{"compound": "In3GaN3As", "space_group": "P3m1", "method": "GFN1-xTB (tight binding)", "remark": "doubtful: the cell is unstable against strain in DFT", "elastic constant C44 [GPa]": 14.00, "Poisson's ratio (Hill average)": 0.355, "Vickers hardness (empirical estimate) [GPa]": 3.363, "longitudinal speed of sound in a polycrystal [km/s]": 4.019, "transverse speed of sound in a polycrystal [km/s]": 1.904, "elastic Debye temperature [K]": 243.6}
{"compound": "RuCo2PtSi8", "space_group": "P4/mmm", "method": "SevenNet-l3i5 (machine-learned potential)", "remark": "doubtful: it relaxed to a cell whose proportions differ from the given one's by over 8%", "elastic constant C44 [GPa]": 56.13, "Poisson's ratio (Hill average)": 0.405, "longitudinal speed of sound in a polycrystal [km/s]": 5.766, "transverse speed of sound in a polycrystal [km/s]": 2.300, "elastic Debye temperature [K]": 321.4}
{"compound": "delta-YH2", "space_group": "Fm-3m", "method": "GGA-PBEsol", "elastic constant C44 [GPa]": 70.71, "Poisson's ratio (Hill average)": 0.249, "longitudinal speed of sound in a polycrystal [km/s]": 5.971, "transverse speed of sound in a polycrystal [km/s]": 3.450, "elastic Debye temperature [K]": 506.6, "measured": "Debye temperature 537 K"}
{"compound": "Al5P3As2", "space_group": "R3m", "method": "MACE-MPA-0 (machine-learned potential)", "elastic constant C44 [GPa]": 35.43}
{"compound": "4H-Ge", "method": "CHGNet 0.3.0 (machine-learned potential)", "elastic constant C44 [GPa]": 4.49, "Poisson's ratio (Hill average)": 0.465, "Vickers hardness (empirical estimate) [GPa]": 0.595, "longitudinal speed of sound in a polycrystal [km/s]": 3.446, "transverse speed of sound in a polycrystal [km/s]": 0.883, "elastic Debye temperature [K]": 104.2, "measured": "Ge (Fd-3m): Poisson's ratio 0.28, microindentation hardness 800 kgf/mm² (single crystal), longitudinal speed of sound 5.4 km/s (low frequency); Ge (cubic, Fd-3m): transverse speed of sound 3.207 km/s (0 K); Ge (phase not stated): Debye temperature 374 K (low temperature limit)"}
{"compound": "Zr5Al2C3", "space_group": "R-3m", "method": "PET-OMat-S (machine-learned potential)", "elastic constant C44 [GPa]": 86.95, "Poisson's ratio (Hill average)": 0.212, "longitudinal speed of sound in a polycrystal [km/s]": 6.803, "transverse speed of sound in a polycrystal [km/s]": 4.112, "elastic Debye temperature [K]": 530.9}
{"compound": "Sn2Si", "space_group": "P3m1", "method": "GGA-PBE", "remark": "doubtful", "elastic constant C44 [GPa]": 26.61, "Poisson's ratio (Hill average)": 0.351, "Vickers hardness (empirical estimate) [GPa]": 2.341, "longitudinal speed of sound in a polycrystal [km/s]": 3.755, "transverse speed of sound in a polycrystal [km/s]": 1.801, "elastic Debye temperature [K]": 192.4}
{"compound": "Ca2Sc2CAs2", "space_group": "P-6m2", "method": "SevenNet-l3i5 (machine-learned potential)", "elastic constant C44 [GPa]": 32.38, "Poisson's ratio (Hill average)": 0.345, "longitudinal speed of sound in a polycrystal [km/s]": 5.588, "transverse speed of sound in a polycrystal [km/s]": 2.721, "elastic Debye temperature [K]": 319.8}
{"compound": "Sn4S7Se", "space_group": "P3m1", "method": "PET-MAD-S 1.6+D3(BJ) (machine-learned potential)", "elastic constant C44 [GPa]": 10.38, "Poisson's ratio (Hill average)": 0.263}
{"compound": "ZnGeN2", "space_group": "R3m", "system": "at the lattice parameters of ZnSiN2", "method": "PET-MAD-S 1.6 (machine-learned potential)", "elastic constant C44 [GPa]": 75.92}
{"compound": "CSi3", "space_group": "P-4m2", "method": "GFN1-xTB (tight binding)", "elastic constant C44 [GPa]": 89.39, "Poisson's ratio (Hill average)": 0.278, "Vickers hardness (empirical estimate) [GPa]": 10.13, "longitudinal speed of sound in a polycrystal [km/s]": 9.361, "transverse speed of sound in a polycrystal [km/s]": 5.190, "elastic Debye temperature [K]": 682.5}
{"compound": "ZnRuP2", "space_group": "R3m", "method": "PET-MAD-S 1.6 (machine-learned potential)", "elastic constant C44 [GPa]": 2.01, "Poisson's ratio (Hill average)": 0.467}
{"compound": "InAlS3", "space_group": "P63/mmc", "method": "SevenNet-l3i5 (machine-learned potential)", "elastic constant C44 [GPa]": 39.40, "Poisson's ratio (Hill average)": 0.343, "longitudinal speed of sound in a polycrystal [km/s]": 5.600, "transverse speed of sound in a polycrystal [km/s]": 2.737, "elastic Debye temperature [K]": 330.6}
{"compound": "ZnSiSb2", "space_group": "R3m", "method": "PET-OMat-S (machine-learned potential)", "elastic constant C44 [GPa]": 19.37, "Poisson's ratio (Hill average)": 0.327, "longitudinal speed of sound in a polycrystal [km/s]": 3.734, "transverse speed of sound in a polycrystal [km/s]": 1.894, "elastic Debye temperature [K]": 206.5}
{"compound": "NbTa2C3", "space_group": "P-3m1", "method": "MACE-MPA-0 (machine-learned potential)", "elastic constant C44 [GPa]": 232.9, "Poisson's ratio (Hill average)": 0.266, "longitudinal speed of sound in a polycrystal [km/s]": 7.278, "transverse speed of sound in a polycrystal [km/s]": 4.109, "elastic Debye temperature [K]": 606.8}
{"compound": "MnRuCo2Pb2", "space_group": "P-3m1", "method": "PET-OMat-S (machine-learned potential)", "elastic constant C44 [GPa]": 35.59}